First-principles data

wurtzite GaN (space group P63mc), As on N's site next to Be on Ga's site, charge +1, Cs symmetry, local vibrational mode: the 2nd highest of 7 by r²SCAN (remark: the structure may be metastable in r2SCAN; the structure changed as it relaxed; may lie within the host's longitudinal optical band) => kinetic energy distribution (KED) fraction for the Be atom in the defect 0.44, mode kinetic energy fraction on N at 1.71 Å from the defect's Be 0.16, kinetic energy distribution (KED) fraction for the more strongly contributing of 2 N atoms located 1.70 Å from the defect Be 0.09, fractional contribution to the mode's kinetic energy from the smaller contributor of 2 nitrogen atoms 1.70 Å from the defect's beryllium 0.06, polar angle θ of the displacement relative to c (defect Be) 56 °
rhombohedral lanthanum aluminum oxide, H at an interstitial site next to H at an interstitial site, charge +2, Ci symmetry, local vibrational mode: the highest of 5, shared by the defect's H and H by r²SCAN => mode kinetic energy fraction on the second of the defect's two H atoms 0.51, fraction of the mode's kinetic energy on one of the two H atoms of the defect 0.44, kinetic energy distribution (KED) fraction for the more strongly contributing of 2 O atoms located 0.98 Å from the defect H 0.03, fractional contribution to the mode's kinetic energy from the smaller contributor of 2 oxygen atoms 0.98 Å from the defect's hydrogen 0.03, inclination to the c axis of the motion of the other atom of the defect's hydrogen pair 52 °
wurtzite zinc(II) oxide, Si-on-Zn substitution next to an Ag-on-Zn substitution, charge +1, C1 symmetry, local vibrational mode: the 3rd highest of 5 by r²SCAN => kinetic energy distribution (KED) fraction for the Si atom in the defect 0.44, kinetic energy distribution (KED) fraction for the more strongly contributing of 2 O atoms located 1.67 Å from the defect Si 0.31, mode kinetic energy fraction on O at 1.66 Å from the defect's Si 0.13, fractional contribution to the mode's kinetic energy from the smaller contributor of 2 oxygen atoms 1.67 Å from the defect's silicon 0.09, polar angle θ of the displacement relative to c (defect Si) 24 °
zinc-blende ZnTe, Te vacancy defect next to an Al-on-Zn substitution, charge +1, Cs symmetry, local vibrational mode: the 2nd highest of 4 by r²SCAN (remark: the structure may be metastable in r2SCAN) => kinetic energy distribution (KED) fraction for the Al atom in the defect 0.87, mode KE fraction on one Te at 2.70 Å from defect Al (higher of 2 values) 0.05, kinetic energy fraction of the mode localized on the smaller contributor of the 2 Te neighbors at 2.70 Å from the defect Al 0.05, vibration angle of the defect's Al atom from a ⟨110⟩ direction 0 °
zinc-blende SiGe (space group F-43m), interstitial O next to interstitial O, an ordered alloy, charge 0, Cs symmetry, local vibrational mode: the 6th highest of 7, in a phonon gap by r²SCAN => mode kinetic energy fraction on the second of the defect's two O atoms 0.30, mode KE fraction on one Si (1.61 Å from defect O) 0.30, mode KE fraction on one Ge (1.81 Å from defect O) 0.12, fraction of the mode's kinetic energy on one of the two O atoms of the defect 0.05, angle between ⟨111⟩ and the displacement of the other of the two O atoms in the defect 0 °
alpha-stannous oxide, N-on-O substitution next to a F-on-O substitution, charge 0, C2 symmetry, local vibrational mode: the only one by r²SCAN => kinetic energy distribution (KED) fraction for the N atom in the defect 0.70, squared amplitude of the normalized mass-weighted eigenvector on a nearby O atom (larger value of 2 such atoms) 0.10, mode kinetic energy fraction on the smaller contributor of 2 nearby O atoms 0.10, polar angle θ of the displacement relative to c (defect N) 73 °
zinc-blende gallium(III) arsenide (space group F-43m), Si-on-Ga substitution next to a Be-on-Ga substitution, charge 0, Cs symmetry, local vibrational mode: the 5th highest of 6 by r²SCAN => kinetic energy distribution (KED) fraction for the Si atom in the defect 0.82, kinetic energy distribution (KED) fraction for the more strongly contributing of 2 As atoms located 2.40 Å from the defect Si 0.07, fractional contribution to the mode's kinetic energy from the smaller contributor of 2 arsenic atoms 2.40 Å from the defect's silicon 0.07, vibration angle of the defect's Si atom from a ⟨110⟩ direction 0 °
2H-tungsten(IV) selenide, N-on-Se substitution, 2H polytype, at the measured lattice, charge 0, C3v symmetry, local vibrational mode: the highest of 3 by r²SCAN => kinetic energy distribution (KED) fraction for the N atom in the defect 0.94, polar angle θ of the displacement relative to c (defect N) 10 °
HfZrO4 (hafnium zirconate) (space group Pc), Sr-on-Hf substitution next to a N-on-O substitution, polar orthorhombic phase, Hf and Zr in alternate (001) planes, charge +2, at a 3-fold site of O, C1 symmetry, local vibrational mode: the 2nd highest of 2, an asymmetric O-N-O stretch by r²SCAN => kinetic energy distribution (KED) fraction for the N atom in the defect 0.61, mode kinetic energy fraction on O at 1.36 Å from the defect's N 0.22, mode kinetic energy fraction on O at 1.34 Å from the defect's N 0.13
hexagonal lanthanum(III) oxide (space group P-3m1), N-on-O substitution next to a Hf-on-La substitution, charge 0, at a 4-fold site of O, C3v symmetry, local vibrational mode: the highest of 3, mainly a stretch of Hf-N by r²SCAN => kinetic energy distribution (KED) fraction for the N atom in the defect 0.69, kinetic energy distribution (KED) fraction for the more strongly contributing of 2 O atoms located 2.80 Å from the defect N 0.09, fractional contribution to the mode's kinetic energy from the smaller contributor of 2 oxygen atoms 2.80 Å from the defect's nitrogen 0.09, mode kinetic energy fraction on O at 2.81 Å from the defect's N 0.09, mode KE fraction on one Hf (1.96 Å from defect N) 0.02, polar angle θ of the displacement relative to c (defect N) 0 °
cubic Y2O3 (space group Ia-3), Al on Y's site next to N on O's site, charge +2, C1 symmetry, local vibrational mode: the highest of 5, mainly a stretch of O-N by r²SCAN => kinetic energy distribution (KED) fraction for the N atom in the defect 0.52, mode kinetic energy fraction on O at 1.41 Å from the defect's N 0.47, vibration angle of the defect's N atom from a ⟨111⟩ direction 21 °
zinc-blende aluminium arsenide, O-on-As substitution next to an O-on-As substitution, charge +2, C2v symmetry, local vibrational mode: the 6th highest of 10 found about its light atoms, in a phonon gap by r²SCAN (remark: further local modes may be missing) => fraction of the mode's kinetic energy on one of the two O atoms of the defect 0.16, mode kinetic energy fraction on the second of the defect's two O atoms 0.16, squared amplitude of the normalized mass-weighted eigenvector on a nearby Al atom (larger value of 2 such atoms) 0.07, mode kinetic energy fraction on the smaller contributor of 2 nearby Al atoms 0.07, fraction of the mode's kinetic energy on an Al atom 1.94 Å from the defect's O (largest fraction among 4 such atoms) 0.06, fraction of the mode's kinetic energy on an Al atom 1.94 Å from the defect's O (2nd largest fraction among 4 such atoms) 0.06
ferroelectric orthorhombic hafnium dioxide, Si-on-Hf substitution next to a Si-on-Hf substitution, charge -2, C1 symmetry, local vibrational mode: the 4th highest of 7 by r²SCAN => mode kinetic energy fraction on O at 1.67 Å from the defect's Si 0.30, E_kin(atom)/E_kin(mode) for the defect Si farther from its nearest O 0.21, mode kinetic energy fraction on O at 1.66 Å from the defect's Si 0.20, mode kinetic energy fraction on the defect Si with the shorter nearest-neighbor Si–O distance 0.08, mode kinetic energy fraction on O at 1.63 Å from the defect's Si 0.07
2H-tungsten disulphide, H at an interstitial site next to a Mo-on-W substitution, 2H polytype, at the measured lattice, charge +1, Cs symmetry, local vibrational mode: the 3rd highest of 5 by r²SCAN => kinetic energy distribution (KED) fraction for the H atom in the defect 0.95, polar angle θ of the displacement relative to c (defect H) 0 °
zinc-blende InP (space group F-43m), Be on In's site next to P on In's site, charge -1, Cs symmetry, local vibrational mode: the 13th highest of 13 found about its light atoms, mainly a stretch of P-P, in a phonon gap by r²SCAN (remark: further local modes may be missing; the cell may be too small) => kinetic energy distribution (KED) fraction for the P atom in the defect 0.30, mode KE fraction on one P (2.24 Å from defect Be) 0.17, modal kinetic energy fraction (one P at 2.90 Å from the defect P) 0.14, fractional contribution to the mode's kinetic energy from one P neighbor 2.32 Å from the defect P (top contributor of 2 such neighbors) 0.03, mode KE fraction on a P neighbor at 2.32 Å from the defect P (lower value of 2 such neighbors) 0.03, vibration angle of the defect's P atom from a ⟨111⟩ direction 20 °
zinc-blende cadmium(II) telluride (space group F-43m), P-on-Te substitution next to an Ag-on-Cd substitution, charge +2, Cs symmetry, local vibrational mode: the 4th highest of 4 by r²SCAN (remark: the structure may be metastable in r2SCAN) => mode KE fraction on one nearby Te 0.52, mode kinetic energy fraction on Ag at 2.33 Å from the defect's P 0.32, kinetic energy distribution (KED) fraction for the P atom in the defect 0.13